r2SCAN gives Si at the Hf position complexed with Ca at the Hf position in monoclinic HfO$_2$ (charge -2, atom: O with 1 Si at 1.62 Å, 1 Hf at 2.01 Å and 1 Ca at 2.30 Å, 1.6 Å from the defect) a ground-state Bader charge of O of -1.49 e and a defect-induced change in the Bader charge on oxygen of -0.20 e.